First-principles data

| Formula | Space group | Case | Functional | Remark | Result |
|---|---|---|---|---|---|
| tetragonal LaAgOS | P4/nmm | V_S center | r2SCAN with HSE06 band edges | further charges may be stable; The perfect crystal gains by a distortion that a defect or a carrier set off in another calculation, so it is probably unstable at 0 K, and these numbers are for the undistorted form | 0–0 transition energy for electron capture starting from charge state +1 1.53 eV; relaxation energy for electron capture in charge state +1 0.48 eV; average vibrational quantum for electron capture by a centre of charge +1 22 meV; Huang–Rhys factor S (lower bound, electron capture, q = +1) 22.2; classical barrier for electron capture by multiphonon emission at a center of charge +1 0.57 eV; PL band maximum ħω_max for radiative capture of a CBM electron in charge state +1 1.05 eV |
| CaCu4In | F-43m | (100) surface, ending in half a plane of Ca over 2 Cu | r2SCAN meta-GGA | - | work function Φ 2.9 eV |
| orthorhombic HgZn3Te4 (100) surface | Pmn2_1 | top layer Te, then 2 Zn, from the bulk band edges | r2SCAN+rVV10 | - | IP 5.2 eV |
| monoclinic AgAlP2S6 | C2 | - | HSE06 hybrid DFT | - | calculated monolayer bandgap Eg 3.18 eV |